{"compound": "In9Mg2Sr3", "space_group": "C2/m, #12", "system": "Ge substitutional on In (8-fold site), 1 out of 18", "method": "DFT-r2SCAN", "lattice parameter a [Å]": 15.18, "b-axis lattice constant [Å]": 11.05, "unit-cell edge length c [Å]": 4.809, "⟨d⟩ from the doped site to its 8 NNs [Å]": 3.133, "change in cell volume per atom [%]": -0.786}
{"compound": "CdMgTe2", "space_group": "Pmm2, #25", "system": "Bi substitutional on Te (site 6 of 6), dopant: Bi, 8.33%", "method": "DFT-r2SCAN", "lattice parameter a [Å]": 4.601, "b-axis lattice constant [Å]": 4.540, "unit-cell edge length c [Å]": 19.92, "⟨d⟩ from the doped site to its 4 NNs [Å]": 2.871, "change in cell volume per atom [%]": 0.593}